[HSE06 hybrid DFT] 3C-silicon carbide (F-43m, No. 216), complex formed by a boron dopant on a carbon site and a phosphorus dopant on a silicon site, 3C polytype, charge +1, spin 1/2, about Cs symmetry, nucleus: C with 4 Si at 1.88 to 1.91 Å, 3.07 Å from the atom with the most spin, mean of 2 alike (remark: probably depends on the cell's size): principal ¹³C hyperfine coupling constant of smallest magnitude = 7.46 MHz, intermediate-magnitude principal value of the ¹³C hyperfine tensor = 7.55 MHz, ¹³C hyperfine principal value Azz (largest in magnitude) = 35.3 MHz, core-polarization correction to the ¹³C Fermi-contact hyperfine coupling = -10.3 MHz
[HSE06 hybrid DFT] C (Fd-3m), vanadium (V, which isn't a vacancy) on C's site, charge -1, spin 1, about Td symmetry, nucleus: C with 4 C at 1.54 Å, 3.56 Å from the atom with the most spin, mean of 6 alike: principal ¹³C hyperfine coupling constant of smallest magnitude = -0.45 MHz, intermediate-magnitude principal value of the ¹³C hyperfine tensor = -0.46 MHz, ¹³C hyperfine principal value Azz (largest in magnitude) = 0.93 MHz, core-polarization correction to the ¹³C Fermi-contact hyperfine coupling = -0.01 MHz